Computed values

Compound	Space group	Theory	Remark	Net moment [μB per atom]
MgGeAs₂	I4̄2d, No. 122	hybrid DFT (HSE06)	-	0.00
Ga2SbS2	P3	r2SCAN+D4	-	0.00
Sr₇Mg₄Cd₁₃As₁₆	P3m1, No. 156	r2SCAN+rVV10	-	0.00
Hf₂TiSnO₈	P2, No. 3	r2SCAN+rVV10	-	0.00
BaPbBi₄PdTiSi₁₂O₃₆	P312, No. 149	DFT (r2SCAN)	-	0.00
HfNTe	R-3m	DFT (r2SCAN)	-	0.00
Ga3Al2O6(AsO4)	R-3	DFT (r2SCAN)	-	0.00
Ni16MnSi7O32	P-42m	r2SCAN+U	the magnetic order is undecided	0.05
Hf₅TaC₆	C2/m, No. 12	DFT (r2SCAN)	-	0.00
PbDyCuSe₃	Pnma, No. 62	DFT (r2SCAN)	4f moments left out	0.00
ThHfSi₂O₈	I4̄m2, No. 119	DFT (r2SCAN)	-	0.00
Mn2TiN3	P4/mmm	DFT (r2SCAN)	-	0.00
Th₃PaC₄	R3̄m, No. 166	r2SCAN+rVV10	-	0.00
Sc4Se2S	Cmmm	DFT (r2SCAN)	-	0.00
tetragonal SrC2	I4/mmm	DFT (r2SCAN)	-	0.00
BaCoN	Pnma, No. 62	DFT (r2SCAN)	-	0.00
Ni₃ZnN	Pm3̄m, No. 221	DFT (PBEsol)	-	0.00
BN	P63mc	hybrid DFT (HSE06)	-	0.00
ordered Ba₁.₅Sr₁.₅GaN₃	P6̄, No. 174	DFT (r2SCAN)	-	0.00
NaGdGe₃₈Se₈S₃₂	P1, No. 1	DFT (r2SCAN)	the magnetic order is undecided	0.09
PbTi₁₄Sn₄TcO₄₀	P1̄, No. 2	DFT (r2SCAN)	-	0.00
NaSrScZrZn₆	R3m, No. 160	r2SCAN+rVV10	-	0.00
Zr₂Tc₂C₃	C2/m, No. 12	DFT (r2SCAN)	-	0.00
RaS	Cmcm, No. 63	HSE06+D3	-	0.00